compound	space group	functional	states at the Fermi level [per eV per atom]
Sr2MgAg6 intermetallic	P-3m1	r²SCAN	0.44
Cr5Rh6Ge	Immm	r²SCAN	0.74
Sr2Pt4GaSi3 (strontium platinum gallium silicide)	P-4m2	r²SCAN	0.50
FePd5Zn2 intermetallic	Pbam	r²SCAN	0.37
Gd2MgGe2 (gadolinium magnesium germanide)	P4/mbm	r²SCAN	0.21
Ca4PdIn	C2/c	r²SCAN	0.64
Cr4ZnGaC2 (chromium zinc gallium carbide)	P-6m2	r²SCAN	0.30
La5Ga3	I4/mcm	r²SCAN	0.82
Pd4Se	Fdd2	r²SCAN	0.50
Eu5Si3H	I422	r²SCAN	1.05
Ba2Au4Ge3Bi	P-4m2	r²SCAN	0.45
Sr2MgSn6 intermetallic	P-3m1	r²SCAN	0.41
Y3IrAl3Si2 (yttrium iridium aluminum silicide)	P-62m	r²SCAN	0.24
HfNiGe2 (hafnium nickel germanide)	P4/nmm	r²SCAN	0.53
Sc2ZrRh5Ge2 (scandium zirconium rhodium germanide)	P4/mbm	r²SCAN	0.35
MgRh2P (magnesium rhodium phosphide)	Cmcm	r²SCAN	0.38
NiGeAs	Pmn21	r²SCAN	0.18
Na3Ce2ThS6 (sodium cerium thorium sulfide)	C2/m	r²SCAN	0.60
CaPdIn5 intermetallic	P4/mmm	r²SCAN	0.35
La4Ir3 intermetallic	C2/m	r²SCAN	0.62
Ba2In17 intermetallic	R-3m	r²SCAN	0.42
TiTa4Mo intermetallic	C2/m	r²SCAN	1.19
Hf6InN (hafnium indium nitride)	R-3	r²SCAN	0.74
MnSbO4	Cm	r2SCAN+U	0.050